DFT results

Formula & Symmetry & System & Functional & Remark & Result \\
\hline
Nb4N3 & I4/mmm & Ir on N's site, the lowest of the inequivalent sites, rich limits set by the pure elements or spontaneous vacancies, ignoring other compounds & PBEsol on r2SCAN geometries & not checked against measurements & solution energy of Ir under Nb-rich conditions, relative to bulk Ir 4.57 eV; solution energy of Ir under N-rich conditions, relative to bulk Ir 7.28 eV \\
NbSi$_{2}$ & P6$_{2}$22, hexagonal & point defect $\mathrm{Ni_{Nb}}$, chemical-potential range limited by precipitation of the pure elements or by vacancies forming spontaneously, without other compounds as competing phases & RPBE on r2SCAN geometries & not checked against measurements & solution energy of Ni under Nb-rich conditions, relative to bulk Ni 2.25 eV; solution energy of Ni under Si-rich conditions, relative to bulk Ni 0.67 eV \\
WN & Pm-3m, cubic & point defect $\mathrm{Pd_{N}}$, chemical-potential range limited by precipitation of the pure elements or by vacancies forming spontaneously, without other compounds as competing phases & RPBE on r2SCAN geometries & not checked against measurements & solution energy of Pd under W-rich conditions, relative to bulk Pd 3.07 eV; solution energy of Pd under N-rich conditions, relative to bulk Pd 3.55 eV \\
AlTi$_{2}$N & P6$_{3}$/mmc, hexagonal & B at a vacancy trap on the Ti sublattice, B next to 4 Al and 5 Ti, one Al atom moved from its own site to a site of Ti, including the vacancy's formation, B taken from α-rhombohedral B, removed Ti referred to the pure element & r²SCAN & not checked against measurements & energy of solution ΔE$_{sol}$ (ZPE not included) 4.21 eV \\